First-principles data

crystal; system; method; remark; shortest bond length O-Ga [Å]; longest bond length O-Ga [Å]; bond length O-Ga (to the adsorbate) [Å]
hydroxylated (010) face of beta-Ga2O3 bearing 5.8 terminal and 5.8 bridging OH groups per square nanometer; "surface O atom (bonded to 2 Ga, and to Ga of the adsorbate; 1.7 Å below the adsorbate-free surface's top heavy atom; one of 2 alike) beside the adsorbed product of the step O-H* + O-GaEt2* → (O)2GaEt* + C2H6 (earlier: GaEt3 binds at O-H and loses Et as C2H6), adsorbed at a surface density of 0.73 × 10¹⁴ per cm²"; r²SCAN+rVV10; the product may have lower forms; 1.86; 1.91; 1.96